According to r2SCAN meta-GGA, the (010) facet of AlIn2BSb4 in Cm, No. 8 (6.4 Å film) has a calculated band gap Eg of 0.00 eV.
According to DFT (PBEsol), GaZnAgS3 in Cm, No. 8 has an electron band mass of 0.14 m₀.
According to r2SCAN meta-GGA, the (100) facet of VBaAs2O8 in C2/m, No. 12 (8.2 Å film) has an IP of 6.85 eV.
At the OFR2 level, Sc substituting for Ca in CaCu2O3 in Pmmn (1 in 8) shows a D(E) averaged from about 0.4 eV below to about 0.4 eV above EF of 0.295 states/eV per atom.
At the HSE12 level, In2CuAsTe2 in I-4m2, No. 119 shows a calculated minimum direct band gap of 0.888 eV.
According to DFT (PBEsol), the (010) facet of CoIr in Pnma, No. 62 (8.4 Å film) has a calculated band gap Eg of 0.00 eV.
At the DFT (PBEsol) level, the (001) surface of Au3Cu2 in Immm (7.5 Å film) (remark: doubtful) shows an E_vac − EF of 4.99 eV.
At the DFT (PBEsol) level, VTi3O8 in Immm, No. 71 shows a D(E) averaged from about 0.4 eV below to about 0.4 eV above EF of 0.308 states/eV per atom, a spin polarization near the Fermi level of 79.08 %, a maximum atom-resolved spin moment of 0.831 μ_B and a mixing energy relative to VO2 and TiO2 in the Pnnm structure of 24.71 meV per atom.
According to GW (G0W0@r2SCAN), a neutral Mo vacancy in YMoN3 in Ama2 (30-atom cell) (remark: doubtful) has a calculated widest DOS gap near the Fermi level EF of 1.148 eV.
At the r2SCAN meta-GGA level, an As substitutional on S in HgMnC4N4S4 in I-4, No. 82 (1 in 8) shows a substitution energy of 1.51 eV.
According to r2SCAN meta-GGA, an Ag substitutional on Zn in ZnHg2CdTe4 in P-42m, No. 111 (1 in 4) has a substitution energy of 1.19 eV.
At the r2SCAN+D3(BJ) level, Zr3Hf2Se4Te6 in Cm, No. 8 shows a ΔEf of -1.23 eV per atom.
At the r2SCAN meta-GGA level, VAgSrTe3 in P2_1/m, No. 11 shows a D(E) averaged from about 0.4 eV below to about 0.4 eV above EF of 0.502 states/eV per atom, a spin polarization near the Fermi level of 76.12 % and a maximum atom-resolved spin moment of 2.419 μ_B.
At the OFR2 level, Ga2RuFeIn2 in Amm2, No. 38 shows a net spin moment of 0.23 μ_B/atom.
At the HSE06+SOC level, an Ir substitutional on Sn in rock-salt SnTe (1 in 16) shows a largest magnitude of the atomic orbital moment μL of 0.213 μ_B.
At the WC level, L12 NiFe3 shows a net spin moment of 1.45 μ_B/atom.
According to HSE06 hybrid DFT, the (001) facet of Sn3InAg in C2/m, No. 12 (5.8 Å film) has a calculated band gap Eg of 0.00 eV.
At the HSE06 hybrid DFT level, HfFe2Si2 in Pbcm, No. 57 shows a calculated band gap Eg of 0.00 eV.
At the HSE06 hybrid DFT level, ZnSiO3 ilmenite shows a calculated widest DOS gap near the Fermi level EF of 5.959 eV and a calculated HOMO-LUMO gap of 5.959 eV.
According to HSE06 hybrid DFT, a neutral vacant Sr site in Sc2SrTe4 in P2_1/m, No. 11 (28-atom cell) has a calculated widest DOS gap near the Fermi level EF of 0.827 eV and a calculated HOMO-LUMO gap of 0.827 eV.
At the HSE06 hybrid DFT level, a thin film exposing the (110) face of AlCo2Mn (about 10 Å thick, with Sn for the outermost Al) shows a D(E) averaged from about 0.2 eV below to about 0.2 eV above EF of 0.267 states/eV per atom, a spin polarization near the Fermi level of 9.74 % and a maximum atom-resolved spin moment of 3.743 μ_B.
According to DFT (PBEsol), Ta5Nb2Co6 in R-3m has a second-order elastic constant C33 of 420.0 GPa, a second-order elastic constant C44 of 91.66 GPa, a ν_VRH of 0.295, a longitudinal acoustic velocity (polycrystalline average) of 5.482 km/s, a transverse wave speed cT in a polycrystalline solid of 2.956 km/s and a Debye temperature from elastic constants of 409.1 K.
At the DSH level, an Au substitutional on vanadium (10-fold site) in V3SrO7 in Pmmn, No. 59 (16.7% Au) shows a calculated widest DOS gap near the Fermi level EF of 3.569 eV, a calculated HOMO-LUMO gap of 3.569 eV, a net μ_spin per cell of 4 μ_B and a maximum atom-resolved spin moment of 0.828 μ_B.
According to r2SCAN meta-GGA, Zn2HgS3 in P2_1, No. 4 has an electron band mass of 0.16 m₀.